| formula | space group | system | theory | remark | isotropic ⁷Li hyperfine coupling a [MHz] | axial ⁷Li hyperfine coupling b (A∥ = a + 2b) [MHz] | quadrupole coupling eQVzz/h of ⁷Li [MHz] | net spin on the atom (in its Voronoi cell) [electrons] |
|---|---|---|---|---|---|---|---|---|
| beta-Ga2O3 | C2/m, monoclinic | vacancy on the O sublattice complexed with Li substituting for Ga (VO–LiGa), charge -1, spin 1/2, on the O site with 3 Ga at a mean 1.91 Å and the Ga site with 6 O at a mean 2.00 Å, about C1 symmetry, nucleus: Li with 5 O at 1.93 to 2.25 Å, part of the defect, 3.45 Å from the atom with the most spin | PBEsol on HSE06 geometries | this charge is never the stable one | 0.81 | 1.00 | -0.16 | 0.031 |